Computed values

Within DFT-r2SCAN, CaLa3C6 (R3c) is found to have an average volume per atom of 17.0 Å3/atom.
Hf7C5Cl4 (P3m1) was studied in DFT-r2SCAN, where its heat of formation equals -1.43 eV/atom.
La2PbSe (I41/amd) was studied in r2SCAN+rVV10, where its density equals 7.23 g/cm^3, its energy relative to the most stable decomposition products equals 1 meV atom⁻¹, its cohesive energy equals 5.10 eV/atom and its electronic density of states at the Fermi level N(EF) equals 0.21 per eV per atom.
AgCd₃ (Pmmn) was studied in DFT-r2SCAN, where its transport spin polarisation Pt (negative for minority spin) equals 0.00 %, its lowest Drude plasma frequency in any crystal direction equals 7.83 eV, its ωp (maximum over directions) equals 8.28 eV, its ρλ figure of merit equals 11.3 10⁻¹⁶ Ω m², its ρ × λ (best axis) equals 11.0 10⁻¹⁶ Ω m² and its resistivity times electron mean free path along the axis where the product is largest equals 11.8 10⁻¹⁶ Ω m².
Within DFT-r2SCAN, CaTh2Ni2 (P-6m2) is found to have a total magnetic moment per atom of 0.10 Bohr magnetons per atom.
Zn₂PdO₃ (P4̄m2) was studied in DFT-HSE06, where its computed Eg equals 1.33 eV.
Within G0W0 from r2SCAN, Sr2AlWO6 (Fm-3m) is found to have a reduction in band dispersion at EF by G₀W₀ corrections to r²SCAN of 15 %, a width of the occupied bands in r²SCAN-based single-shot GW of 0.47 eV and a Z(EF) from r2SCAN-based G0W0 of 0.48.
Within optB86b-vdW, NaSi₂ (P3̄m1) is found to have an average volume per atom of 21.9 Å3/atom.
Within DFT-r2SCAN, the (120) surface of WOI4 (I4/m) is found to have a surface energy σ of 0.07 J/m².
Within DFT-r2SCAN, FeCo₃Ni₂ (Cmmm) is found to have an average volume per atom of 10.9 Å3/atom.
Within DFT-r2SCAN, Mg₂AlNbO₆ (R3) (temperature: 300) is found to have a highest principal lattice thermal conductivity (LTC) at 300 K from an r2SCAN phonon BTE calculation of 8.80 W m-1 K-1, a Tr(κL)/3 of the isotopically pure material at 300 K (BTE, r2SCAN functional) of 8.39 W m-1 K-1, a four-phonon (4ph) share of scattering among the phonons responsible for heat transport at 300 K from the Peierls–Boltzmann equation in r2SCAN of 4.0 %, a thermal-conductivity-weighted median phonon mean free path at 300 K from r2SCAN BTE calculations of 54.6 nm, a κ_lat along the a axis at 300 K from the phonon Boltzmann equation in r2SCAN of 8.80 W m-1 K-1 and a κL along b at 300 K (r2SCAN, phonon BTE) of 8.80 W m-1 K-1.
CsNaCaI₃Br (Pnma) was studied in DFT-r2SCAN, where its density equals 3.83 g/cm^3, its energy relative to the most stable decomposition products equals 32 meV atom⁻¹ and its cohesive energy equals 3.09 eV/atom.
RaTaO₃ (Pm3̄m) was studied in DFT-r2SCAN, where its total magnetic moment per atom equals 0.00 Bohr magnetons per atom.
CaMnSiS₄ (I4̄) was studied in DFT-r2SCAN, where its total magnetic moment per atom equals 0.00 Bohr magnetons per atom.
B₂O₃ (Ia3̄) was studied in DFT-r2SCAN, where its heat of formation equals -2.51 eV/atom. In experiments on B2O3 (α, hexagonal, P3121), the formation enthalpy is -302 kcal/mol (298 K).
KNa₃Ca₂Si₂S₈ (P2) was studied in DFT-HSE06, where its computed Eg equals 4.18 eV.